Simulation summary

[r²SCAN+rVV10] Au3Ca5 [#140]: total magnetic moment per atom = 0.00 Bohr magnetons per atom
[DFT (r2SCAN)] ZrTi7N8 [Fm-3m]: total magnetic moment per atom = 0.00 Bohr magnetons per atom
[AMSET without the carriers' screening of phonons (r²SCAN's bands fitted to HSE06's, with spin-orbit coupling)] hexagonal K3Sb: μe (AMSET, 600 K) = 45 cm2/V·s, AMSET power factor at 600 K and optimal electron doping = 2.5 μW/(cm K²), Seebeck coefficient calculated with AMSET at 600 K and an electron concentration of 10¹⁹ cm⁻³ = -188 μV/K, zT_max (n-type, 600 K, assumed κ_lat) = 0.13, μe (AMSET, 600 K, second-best axis) = 40 cm2/V·s, Fröhlich scattering rate for electrons in the pristine material at 600 K = 191.3 per ps
[DFT (r2SCAN)] defect chalcopyrite Al2HgS4: r2SCAN-BTE κl ∥ a at room temperature = 2.62 W/(m·K), component of the lattice thermal conductivity tensor along b at room temperature (DFT-r2SCAN, BTE) = 2.62 W/(m·K), r2SCAN BTE lattice thermal conductivity along c at room temperature = 2.61 W/(m·K), r2SCAN BTE mean free path Λ50 at 50% thermal conductivity accumulation at room temperature = 53.3 nm, isotope-pure κph at room temperature, averaged over directions (BTE, r2SCAN) = 2.63 W/(m·K), four-phonon scattering rate of heat-carrying phonons normalized to their total rate at room temperature (Boltzmann equation, r2SCAN functional) = 20.0 %